First-principles data

Crystal; Symmetry; Method; Volume [Å³/atom]
Rb4CaPu3O8; R-3m; r2SCAN; 18.0
PdInBi; F-43m, no. 216; r2SCAN; 24.1
Ag7SnSe6; R3, no. 146; r2SCAN; 22.6
Sc2MgAu; P4/mmm, no. 123; r2SCAN; 20.9